| formula | system | theory | remark | C vib. freq. (lowest of 3, fixed host) [cm⁻¹] | C vibrational frequency (host atoms fixed, middle of three modes) [cm⁻¹] | wavenumber of the highest of three localised carbon modes in a rigid host [cm⁻¹] |
|---|---|---|---|---|---|---|
| an extra C atom in amorphous W2C | in one cell, at the most stable site, with nearby atoms W 2.03, W 2.07, W 2.09, W 2.12, W 2.18 Å away | r2SCAN | a learned potential made the glass | 514 | 691 | 764 |
| additional C atom in a-Ta75Si25 | in one cell, at the highest saddle of the easiest endless path, with nearby atoms Ta 2.02, Ta 2.05, Ta 2.11, Ta 2.30, Ta 2.33 Å away | r2SCAN | a learned potential made the glass; no mode is imaginary here, as the unstable one also moves the host | 385 | 408 | 740 |